Simulation summary

r²SCAN predicts that Hf3Sr2BaO9 (P-3m1, trigonal) (remark: doubtful) has a harmonic average of the effective mass of holes over crystal directions of 1.249 m_e.
rev-vdW-DF2 predicts that MoWSe2Te2 (P3m1, trigonal) (-1.5% uniaxial strain along [11-20]) has a harmonic average of the effective mass of holes over crystal directions of 1.276 m_e, an energy relative to the unstrained structure of 2.532 meV/atom and a uniaxial stress σ (positive in tension) of -2.343 GPa.
PBEsol gives SnSi3O8 (C2/m, monoclinic) a harmonic average of the effective mass of holes over crystal directions of 1.337 m_e.
PBEsol predicts that SnAl2BaO6 (R32, rhombohedral) (remark: doubtful: the gap is so narrow that the bands may be inverted) has a harmonic average of the effective mass of holes over crystal directions of 1.112 m_e.
PBE+D3 gives Al2GaLuO6 (R3, rhombohedral) (-1.2% biaxial strain in the (10-10) plane) (remark: doubtful) a harmonic average of the effective mass of holes over crystal directions of 3.040 m_e.
vdW-DF-cx predicts that Ba2SrZr3O9 (P4/mmm) (remark: doubtful) has a harmonic average of the effective mass of holes over crystal directions of 1.259 m_e.
r2SCAN+D3(BJ)+SOC gives Al4Ba2AsP3 (P2_1, monoclinic) (-1.5% uniaxial strain along [100]) a harmonic average of the effective mass of holes over crystal directions of 0.818 m_e.
PBE+D3(BJ) predicts that AlB5P6 (P-6m2, hexagonal) has a harmonic average of the effective mass of holes over crystal directions of 0.499 m_e.
GLLB-SC predicts that Si2As3PO14 (P1, triclinic) (+2% biaxial strain in the (001) plane) has a harmonic average of the effective mass of holes over crystal directions of 2.705 m_e.
TPSS predicts that SnSi5C6 (Cm, monoclinic) (+1.5% uniaxial strain along [001]) has a harmonic average of the effective mass of holes over crystal directions of 0.668 m_e.
SCAN gives Nb2LiKO6 (R3m, rhombohedral) (remark: doubtful) a harmonic average of the effective mass of holes over crystal directions of 2.076 m_e.
LDA predicts that TaLaPb2O6 (C2/m, monoclinic) (remark: doubtful) has a harmonic average of the effective mass of holes over crystal directions of 0.888 m_e.
PBE predicts that CoZrP (F-43m, cubic) has a harmonic average of the effective mass of holes over crystal directions of 1.251 m_e, a modulus of rigidity (Hill average) of 81.69 GPa, a modulus of elasticity (Hill average) of 210.7 GPa, a c11 of 289.4 GPa and a c12 of 106.1 GPa.
vdW-DF2 predicts that ScLiF4 (R-3m, rhombohedral) (+3% shear strain between [0001] and [1-100]) has a harmonic average of the effective mass of holes over crystal directions of 2.463 m_e, an energy relative to the unstrained structure of 1.286 meV/atom and a τ_shear of 1.223 GPa.
PBEsol predicts that SnZn2SiO6 (R3, rhombohedral) (remark: doubtful) has a harmonic average of the effective mass of holes over crystal directions of 2.211 m_e.
PBEsol predicts that hexagonal La2O3 (P-3m1) (+0.8% biaxial strain in the (0001) plane) (remark: doubtful) has a harmonic average of the effective mass of holes over crystal directions of 1.765 m_e.
MS2 gives pyrochlore Ti2Yb2O7 (remark: doubtful) a harmonic average of the effective mass of holes over crystal directions of 1.103 m_e.
PBE predicts that W2Se3Te (Imm2) (remark: doubtful) has a harmonic average of the effective mass of holes over crystal directions of 0.887 m_e.
PBE predicts that Ga3AlBa4Si4H4 (P3m1, trigonal) has a harmonic average of the effective mass of holes over crystal directions of 0.491 m_e.
r²SCAN gives LiNbO3-type TaLiO3 (remark: doubtful) a harmonic average of the effective mass of holes over crystal directions of 1.863 m_e.
PBEsol gives Al2YLaO6 (P4/mmm, tetragonal) a harmonic average of the effective mass of holes over crystal directions of 1.314 m_e.
PBE predicts that ZrPbO3 (Amm2, orthorhombic) (-2.4% uniaxial strain along [100]) has a harmonic average of the effective mass of holes over crystal directions of 0.580 m_e, an energy relative to the unstrained structure of 4.979 meV/atom and a uniaxial stress σ (positive in tension) of -4.342 GPa.
RPBE predicts that GaB5N3As3 (P-6m2, hexagonal) has a harmonic average of the effective mass of holes over crystal directions of 0.186 m_e.
LDA predicts that 27R-SiC (R3m) (+3% biaxial strain in the (0001) plane, other dimensions held) has a harmonic average of the effective mass of holes over crystal directions of 0.539 m_e. Measurements on unstrained SiC (phase not stated) find a hole mass of 1 m_e.